crystal  space group  case  theory  remark  result  experiment
gamma-InSe  R3m  -  rVV10  -  a-axis length 4.117 angstrom; c 25.06 angstrom  a = 4, c = 24.946 Å (γ-3R, single crystal)
HfZrCN  P3m1  W substituting for Hf (next to 6 C), 1 in 8  optPBE-vdW  doubtful: it includes the strain energy of another functional's geometry  substitution energy 1.6 eV  -
2H-BaNiO3  P63/mmc  Ca substituting for Ni, 1 in 6  hybrid DFT (HSE06)  -  calculated widest gap in the density of states around EF 2.356 eV; calculated HOMO-LUMO energy gap ΔEHL 0.547 eV; net μ_spin per cell 2 μB; largest atomic spin magnetic moment 0.244 μB  -
BaPdSn3  I4mm, no. 107  -  DFT (r2SCAN)  -  E_form -0.7 eV atom⁻¹  -
Ru4Co  -  (0001) surface slab, approx. thickness: 11 Å, orientation: {111} (parent cubic basis), substitution: Cu for outermost Ru  DFT-LDA  -  calculated VBM–CBM gap 0.0 eV  -
ordered Cd0.125Hg0.375Mg0.5S0.25Se0.75  Cm, no. 8  -  WC  doubtful: it includes the strain energy of another functional's geometry  E_form -0.8 eV atom⁻¹  -
Ga3AlP4  P3m1  neutral Ga vacancy (site 6 of 6), 48-atom cell  N12-SX  doubtful: the moment doesn't fit the electron count, so bands are partly filled on this k-mesh  calculated widest gap in the density of states around EF 1.229 eV; calculated HOMO-LUMO energy gap ΔEHL 0.000 eV; net μ_spin per cell 2 μB; largest atomic spin magnetic moment 0.333 μB  -
Ru3GeSi2  P4/mmm, no. 123  -  DFT (r2SCAN)  -  mean density of states in a window of roughly ±0.2 eV centred on EF 0.149 states/eV per atom  -
RbAgS3  C2/c, no. 15  (001)-oriented surface, thickness t = 14.0 Å  DFT-LDA  doubtful: it includes the strain energy of another functional's geometry  surface energy γ 0.2 J/m²  -
Mg3Y3PtCuZn  P3, no. 143  neutral platinum-on-magnesium antisite defect, 27-atom supercell, referenced to the pure elements  DFT (PBEsol)  -  formation energy E_f -1.3 eV  -
Zr3GeN2  P63/mmc  Nb substituting for Zr (3-fold site), 1 in 18  r2SCAN+SOC  -  mean density of states in a window of roughly ±0.4 eV centred on EF 0.335 states/eV per atom  -
V4Cr3  Cm, no. 8  (010)-oriented surface, thickness t = 7.2 Å  DFT (r2SCAN)  -  mean distance to the closest neighbouring atom 2.349 angstrom; slab thickness between the outermost nuclei 5.761 angstrom; shortest interatomic distance d_min 2.199 angstrom  -
CaTl3  Pm-3m  (111) surface, 16.5 Å film  DFT-LDA  -  WF 3.8 eV  -
SrCoSi  P4/nmm, no. 129  -  hybrid DFT (HSE06)  -  mean density of states in a window of roughly ±0.2 eV centred on EF 0.401 states/eV per atom  -
Pt3Au2Cu4  C2/m, no. 12  -  rev-vdW-DF2  -  mean density of states in a window of roughly ±0.2 eV centred on EF 0.432 states/eV per atom  -
HfIrGe  Pnma, no. 62  (100)-oriented surface, thickness t = 6.5 Å  hybrid DFT (HSE06)  -  WF 3.1 eV  -